With binary-encounter-Bethe (BEB) theory on Hartree-Fock orbitals with an ωB97M-V threshold, we obtain for gaseous GaBr3(C2H4) (name: tribromo(ethylene)gallium) (remark: not checked against measurements) an electron-impact ionisation rate coefficient for Maxwellian electrons at kT = 2 eV of 4.8e-16 m³/s, an electron-impact ionisation rate coefficient for Maxwellian electrons at kT = 3 eV of 4.2e-15 m³/s, an electron-impact ionisation rate coefficient for Maxwellian electrons at kT = 5 eV of 2.8e-14 m³/s and an electron-impact ionisation rate coefficient for Maxwellian electrons at kT = 10 eV of 1.4e-13 m³/s.
Calculations on gaseous Ir(EtCp) (name: (ethylcyclopentadienyl)iridium) with binary-encounter-Bethe (BEB) theory on Hartree-Fock orbitals with an ωB97M-V threshold (remark: not checked against measurements; Hartree-Fock's electronic state may differ from DFT's) yield an electron-impact ionisation rate coefficient for Maxwellian electrons at kT = 2 eV of 1.7e-15 m³/s, an electron-impact ionisation rate coefficient for Maxwellian electrons at kT = 3 eV of 8.6e-15 m³/s, an electron-impact ionisation rate coefficient for Maxwellian electrons at kT = 5 eV of 4.1e-14 m³/s and an electron-impact ionisation rate coefficient for Maxwellian electrons at kT = 10 eV of 1.8e-13 m³/s.
Calculations on gaseous Ir(MeCp)(C4H6) (name: (butadiene)(methylcyclopentadienyl)iridium) with binary-encounter-Bethe (BEB) theory on Hartree-Fock orbitals with an ωB97M-V threshold (remark: not checked against measurements; Hartree-Fock's electronic state may differ from DFT's) yield an electron-impact ionisation rate coefficient for Maxwellian electrons at kT = 2 eV of 1.5e-15 m³/s, an electron-impact ionisation rate coefficient for Maxwellian electrons at kT = 3 eV of 8.6e-15 m³/s, an electron-impact ionisation rate coefficient for Maxwellian electrons at kT = 5 eV of 4.6e-14 m³/s and an electron-impact ionisation rate coefficient for Maxwellian electrons at kT = 10 eV of 2.1e-13 m³/s.
Calculations on gaseous Ge(NMe2)3 (name: tris(dimethylamido)germanium) with binary-encounter-Bethe (BEB) theory on Hartree-Fock orbitals with an ωB97M-V threshold (remark: not checked against measurements) yield an electron-impact ionisation rate coefficient for Maxwellian electrons at kT = 2 eV of 1.1e-15 m³/s, an electron-impact ionisation rate coefficient for Maxwellian electrons at kT = 3 eV of 6.7e-15 m³/s, an electron-impact ionisation rate coefficient for Maxwellian electrons at kT = 5 eV of 3.7e-14 m³/s and an electron-impact ionisation rate coefficient for Maxwellian electrons at kT = 10 eV of 1.8e-13 m³/s.